## Sn₂TaZrS₈ [P2/m], neutral S-site vacancy (V_S) (site 1 of 4), 24-atom cell, μ_i = μ_i(pure element)
SevenNet-l3i5 (machine-learned potential) results
remark: doubtful: it includes the strain energy of another functional's geometry
formation energy E_f: 1.36 eV

## In₂Zn₂S₅, neutral In-site vacancy (V_In) (4-fold site) in a sheet, 36-atom cell, μ_i = μ_i(pure element)
DFT-PBEsol results
formation energy E_f: 1.76 eV

## Nb₂Ti₃Ge₃ [P6₃/mcm], neutral Nb antisite on the Ge site (Nb_Ge), 32-atom cell, μ_i = μ_i(pure element)
hybrid DFT (HSE06) results
remark: doubtful: it includes the strain energy of another functional's geometry
formation energy E_f: 3.07 eV

## AlMg₃Sr₄ [P4/mmm], neutral Mg antisite on the Sr site (Mg_Sr) (8-fold site), 32-atom cell, μ_i = μ_i(pure element)
DFT-PBEsol results
formation energy E_f: 0.43 eV

## CaP₂O₄H₄ [C2/c], neutral H-site vacancy (V_H) (site 1 of 2), 66-atom cell, μ_i = μ_i(pure element)
MACE-MPA-0+D3(BJ) (machine-learned potential) results
formation energy E_f: 1.42 eV

## La₅Si₃O [Fmmm], neutral La-site vacancy (V_La) (14-fold site), 36-atom cell, μ_i = μ_i(pure element)
DFT-PBEsol results
formation energy E_f: 1.10 eV

## CoTeI, neutral Te-on-I antisite in a sheet, 36-atom cell, from the pure elements
DFT-PBEsol results
formation energy E_f: 0.98 eV

## ZnCd₅S₃Se₃ [P3m1], neutral Cd-site vacancy (V_Cd) (site 2 of 5), 36-atom cell, μ_i = μ_i(pure element)
DFT (r2SCAN) results
formation energy E_f: 3.74 eV

## Ni₂PtMo [I4/mmm], neutral Mo-site vacancy (V_Mo), 32-atom cell, μ_i = μ_i(pure element)
vdW-DF-cx results
remark: doubtful: it includes the strain energy of another functional's geometry
formation energy E_f: 1.51 eV

## Sc₃YC₂S₂ [P3m1], neutral C antisite on the S site (C_S) (next to 6 Sc), 32-atom cell, μ_i = μ_i(pure element)
r2SCAN+rVV10 results
formation energy E_f: 6.59 eV

## TiSi₅C₆ [R3], neutral C-site vacancy (V_C) (site 1 of 4), 48-atom cell, μ_i = μ_i(pure element)
DFT-PBEsol results
formation energy E_f: 2.17 eV

## Al₂Fe₆B [P-62m], neutral Fe-site vacancy (V_Fe) (13-fold site), 27-atom cell, μ_i = μ_i(pure element)
DFT-PBEsol results
formation energy E_f: 1.42 eV

## GeS [Amm2], neutral Ge-on-S antisite (4-fold site), 24-atom cell, Ge-rich
DFT (LDA) results
remark: doubtful: it includes the strain energy of another functional's geometry
formation energy E_f: 1.60 eV

## Hg₂SSe [P3m1], neutral Hg-site vacancy (V_Hg) (next to 3 S and 1 Se), 36-atom cell, μ_i = μ_i(pure element)
DFT-PBEsol results
formation energy E_f: 2.02 eV

## Nb₃TaHf₂N₆ [P3m1], neutral N-site vacancy (V_N) (site 3 of 6), 48-atom cell, μ_i = μ_i(pure element)
hybrid DFT (HSE06) results
remark: doubtful: it includes the strain energy of another functional's geometry
formation energy E_f: 3.17 eV

## Mo2STe3 [P3m1], neutral O interstitial, 24-atom cell, from the pure elements
MS-B86bl results
remark: doubtful: it includes the strain energy of another functional's geometry
formation energy E_f: 0.81 eV

## WMo2S5Te [P3m1], neutral W-on-Te antisite, 36-atom cell, from the pure elements
DFT (r2SCAN) results
remark: doubtful: it includes the strain energy of another functional's geometry
formation energy E_f: 4.26 eV

## Bi₈Pd₃Pt [R-3], neutral interstitial Bi (Biᵢ), 24-atom cell, μ_i = μ_i(pure element)
PET-OMat-S (machine-learned potential) results
remark: doubtful: the cells may differ in a second way, such as a distortion that only some of them made, so their differences needn't come from the stated change
formation energy E_f: 1.43 eV

## alpha′-AlH₃, neutral Al-site vacancy (V_Al) (site 1 of 2), 72-atom supercell, Al-rich conditions
PBEsol+D3(BJ) results
remark: doubtful: it includes the strain energy of another functional's geometry
formation energy E_f: 3.64 eV

## Ba₂CN₂Br₂ [C2/m], neutral interstitial Br (Brᵢ), 28-atom cell, μ_i = μ_i(pure element)
DFT (r2SCAN) results
formation energy E_f: 0.33 eV

## SnAlTi₂ [P4/mmm], neutral C interstitial (Cᵢ), 32-atom cell, μ_i = μ_i(pure element)
DFT (LDA) results
remark: doubtful: it includes the strain energy of another functional's geometry
formation energy E_f: -0.81 eV

## Mg₆Ba₂Ge₃ [P31m], neutral Mg-site vacancy (V_Mg) (10-fold site), 33-atom cell, μ_i = μ_i(pure element)
hybrid DFT (HSE06) results
remark: doubtful: it includes the strain energy of another functional's geometry
formation energy E_f: 1.21 eV

## Sn6GeSi5 [Pm], neutral Si-on-Sn antisite (site 5 of 6), 24-atom cell, from the pure elements
hybrid DFT (HSE06) results
remark: doubtful: it includes the strain energy of another functional's geometry
formation energy E_f: 0.06 eV

## Ga₂Zn₃Ge₃N₈ [P-4], neutral Ga-site vacancy (V_Ga) (site 2 of 2), 32-atom cell, μ_i = μ_i(pure element)
DFT (LDA) results
remark: doubtful: it includes the strain energy of another functional's geometry
formation energy E_f: 7.19 eV